Calculated properties

- Bi3SbS6 (P21/m): an optimally tuned hybrid (PBE-based) tuned percentage of short-range HF exchange 18.9 %, quadratic spread of the Wannier function used to tune the functional 3.43 Å²
- half-Heusler TiPtGe: r2SCAN+rVV10 heat of formation -0.96 eV per atom
- FeHfO3 (Pnma): r2SCAN+U theoretical density 8.14 g/cm^3, energy above the lowest-energy combination of other phases 99 meV/atom
- Cs2Pt4Ge3Si (Cmcm): r²SCAN theoretical density 8.19 g/cm^3, energy above the lowest-energy combination of other phases 23 meV/atom, crystal binding energy relative to isolated atoms 4.57 eV per atom, total density of states (TDOS) at EF 0.25 per eV per atom